amorphous InGaZnO_x (In/Ga/Zn molar ratio 4/2/3), Ga atom (bonded to 4 O; 3.16 Å from the defect) at an O vacancy holding one H (charge +1; as H on metal; the missing O was bonded to 1 In, 1 Ga and 1 Zn; nearest metals Ga at 2.0 Å, Zn at 2.0 Å, In at 2.2 Å, In at 3.2 Å and In at 3.3 Å) / HSE06 on r2SCAN geometries (remark: such values missed their lab check; a learned potential made the glass; includes a lasting rearrangement of the glass) / quadrupole coupling C_Q of ⁷¹Ga -6.2 MHz
amorphous In-Ga oxide (In:Ga = 1:1), Ga atom (bonded to 4 O at 1.83 to 1.88 Å) (the higher in coupling of 2 such), defect-free, quenched sample 4 / HSE06 on r2SCAN geometries (remark: such values missed their lab check; a learned potential made the glass) / quadrupole coupling C_Q of ⁷¹Ga 18.7 MHz
a-InGaZnO4 (cooling rate 270 K/ps), Ga atom (bonded to 4 O at 1.87 to 1.93 Å), pristine, quenched model 8 / HSE06 on r2SCAN geometries (remark: such values missed their lab check; a learned potential made the glass) / quadrupole coupling C_Q of ⁷¹Ga -24.9 MHz
amorphous InGaZnO_x (In/Ga/Zn molar ratio 1/2/1), Ga atom (bonded to 4 O at 1.80 to 1.93 Å) (the higher in coupling of 2 such), pristine, quenched model 3 / r2SCAN with semicore states (remark: such values missed their lab check; a learned potential made the glass) / quadrupole coupling C_Q of ⁷¹Ga 18.1 MHz
amorphous In-Ga-Zn oxide (In:Ga:Zn = 1:1:4), Ga atom (bonded to 4 O; to 5 O without the defect; 1.90 Å from the defect) at an O vacancy (charge +2; the missing O was bonded to 1 In, 1 Ga and 1 Zn; nearest metals Ga at 1.9 Å, In at 2.1 Å, Zn at 2.3 Å, Zn at 3.2 Å and Zn at 3.3 Å) / HSE06 on r2SCAN geometries (remark: such values missed their lab check; a learned potential made the glass; includes a lasting rearrangement of the glass) / quadrupole coupling C_Q of ⁷¹Ga -11.5 MHz
amorphous InGaZnO_x (In/Ga/Zn molar ratio 1/3/2), Ga atom (bonded to 4 O; 3.97 Å from the defect) at an O vacancy holding one H (charge -1; as H on metal; the missing O was bonded to 2 In, 1 Ga and 1 Zn; nearest metals In at 2.0 Å, In at 2.2 Å, Ga at 2.2 Å, Zn at 2.3 Å and Ga at 3.5 Å) / LAK on r2SCAN geometries (remark: such values missed their lab check; a learned potential made the glass; metals trap two of the electrons, and in HSE06 such forms are almost never as stable as charge +1) / quadrupole coupling C_Q of ⁷¹Ga 16.2 MHz
amorphous Ga2O3, Ga atom (neighbours O at 1.83, 1.84 and 1.87 Å; H at 1.57 Å; nearest metal Ga at 2.87 Å; 1.57 Å from the defect) at interstitial H (charge -1; as H on metal; nearest metals Ga at 1.6 Å, Ga at 1.9 Å, Ga at 2.8 Å, Ga at 2.9 Å and Ga at 2.9 Å) / HSE06 on r2SCAN geometries (remark: such values missed their lab check; a learned potential made the glass; usually not the lowest form at this charge) / quadrupole coupling C_Q of ⁷¹Ga 14.9 MHz / field-gradient asymmetry η 0.30
non-crystalline In-Ga oxide of metal composition In:Ga = 3:1, Ga atom (bonded to 4 O; 3.17 Å from the defect) at interstitial H (charge +1; as a hydroxyl; nearest metals Ga at 2.5 Å, In at 2.7 Å, Ga at 2.9 Å, Ga at 3.2 Å and In at 3.2 Å) / LAK on r2SCAN geometries (remark: such values missed their lab check; a learned potential made the glass) / quadrupole coupling C_Q of ⁷¹Ga -18.4 MHz